Simulation summary

Task: estimate the r2SCAN meta-GGA result for cubic TiTaFe₂ (No. 225).
Answer: C_abs/V of a small sphere in water (400–700 nm) 10 μm²/μm³ and C_abs/V of a small sphere in water (700–1350 nm) 4.4 μm²/μm³

Q: What does r2SCAN meta-GGA give for monoclinic ordered ScHf₀.₅Zr₁.₅N₃ (No. 12)?
A: The C_abs/V of a small sphere in water (400–700 nm) is 53 μm²/μm³ and the C_abs/V of a small sphere in water (700–1350 nm) is 1.8 μm²/μm³.

Q: What does r2SCAN+rVV10 give for tetragonal Ba₂Bi (No. 139)?
A: The C_abs/V of a small sphere in water (400–700 nm) is 13 μm²/μm³ and the C_abs/V of a small sphere in water (700–1350 nm) is 4.2 μm²/μm³.

Q: What does r2SCAN meta-GGA give for cubic NbNi₄Ru (No. 216)?
A: The C_abs/V of a small sphere in water (400–700 nm) is 8.9 μm²/μm³ and the C_abs/V of a small sphere in water (700–1350 nm) is 3.3 μm²/μm³.

Task: estimate the r2SCAN meta-GGA result for orthorhombic YRh₂Ga₅ (No. 71).
Answer: C_abs/V of a small sphere in water (400–700 nm) 16 μm²/μm³ and C_abs/V of a small sphere in water (700–1350 nm) 5.6 μm²/μm³

Q: What does r2SCAN meta-GGA give for rhombohedral Ti₂RhC (No. 166)?
A: The C_abs/V of a small sphere in water (400–700 nm) is 11 μm²/μm³ and the C_abs/V of a small sphere in water (700–1350 nm) is 5.5 μm²/μm³.

Q: What does r2SCAN meta-GGA give for tetragonal BiTh₂N₂ (No. 139)?
A: The C_abs/V of a small sphere in water (400–700 nm) is 4.0 μm²/μm³ and the C_abs/V of a small sphere in water (700–1350 nm) is 19 μm²/μm³.

Task: estimate the r2SCAN meta-GGA result for monoclinic Pd₅Zn (No. 12).
Answer: C_abs/V of a small sphere in water (400–700 nm) 18 μm²/μm³ and C_abs/V of a small sphere in water (700–1350 nm) 3.5 μm²/μm³

Task: estimate the r2SCAN meta-GGA result for Ti2Co3Ni (R-3m).
Answer: C_abs/V of a small sphere in water (400–700 nm) 11 μm²/μm³ and C_abs/V of a small sphere in water (700–1350 nm) 3.3 μm²/μm³

Q: What does r2SCAN meta-GGA give for tetragonal BaIr₂Ga₂B (No. 123)?
A: The C_abs/V of a small sphere in water (400–700 nm) is 14 μm²/μm³ and the C_abs/V of a small sphere in water (700–1350 nm) is 5.8 μm²/μm³.

Task: estimate the r2SCAN meta-GGA result for Y4Pt2Ag (R-3m).
Answer: C_abs/V of a small sphere in water (400–700 nm) 33 μm²/μm³ and C_abs/V of a small sphere in water (700–1350 nm) 6.9 μm²/μm³

Task: estimate the r2SCAN meta-GGA result for Ag7In4Ga (C2/m).
Answer: C_abs/V of a small sphere in water (400–700 nm) 11 μm²/μm³ and C_abs/V of a small sphere in water (700–1350 nm) 2.6 μm²/μm³

Task: estimate the r2SCAN meta-GGA result for Bi3O3S (R-3).
Answer: C_abs/V of a small sphere in water (400–700 nm) 8.4 μm²/μm³ and C_abs/V of a small sphere in water (700–1350 nm) 11 μm²/μm³

Q: What does r2SCAN meta-GGA give for TiTa2W (Fm-3m)?
A: The C_abs/V of a small sphere in water (400–700 nm) is 15 μm²/μm³ and the C_abs/V of a small sphere in water (700–1350 nm) is 5.7 μm²/μm³.

Q: What does r2SCAN meta-GGA give for tetragonal MgTi₂V (No. 123)?
A: The C_abs/V of a small sphere in water (400–700 nm) is 13 μm²/μm³ and the C_abs/V of a small sphere in water (700–1350 nm) is 5.0 μm²/μm³.

Q: What does r2SCAN meta-GGA give for cubic ScHfIrPd (No. 216)?
A: The C_abs/V of a small sphere in water (400–700 nm) is 23 μm²/μm³ and the C_abs/V of a small sphere in water (700–1350 nm) is 5.7 μm²/μm³.